Ir2BiSbSe2 (space group No. 4)
functional: GGA-PBEsol
heat of formation: -0.37 eV atom⁻¹

yttrium lutetium tungsten nitride YLu3W4N12 (space group No. 5)
functional: SevenNet-l3i5 (machine-learned potential)
heat of formation: -1.06 eV atom⁻¹

(11-20)-oriented intermetallic SrAuBi surface (space group No. 187), 9.5 Å film
functional: r2SCAN+D3(BJ)-ATM
surface energy per unit area: 0.75 J m-2

palladium thallium fluoride PdTl2F6 (space group No. 164)
functional: HSE
calculated electronic band gap: 3.66 eV

Cd3Zn2S3Te2 (space group No. 119), neutral Cd vacancy (VCd) (next to 4 S), 30-atom cell
functional: AK13
calculated max. energy gap near E_F: 2.360 eV
calculated HOMO-LUMO energy gap ΔE_HL: 0.000 eV

Ga6P5Sb (space group No. 156), Si dopant on a Ga site (SiGa) (site 3 of 6), 1 in 18
functional: HSE
calculated HOMO-LUMO energy gap ΔE_HL: 0.000 eV

lanthanum platinum rhodium germanide LaPtRhGe2 (space group No. 129), (100) slab, 6.4 Å film
functional: MACE-MPA-0 (machine-learned potential)
surface energy per unit area: 1.05 J m-2

niobium vanadium carbide Nb4VC5 (space group No. 12), Si dopant on a C site (Si_C) (next to 4 Nb and 2 V), 1 in 15
functional: GGA-PBEsol
DOS within ~0.4 eV of E_F: 0.397 states/eV per atom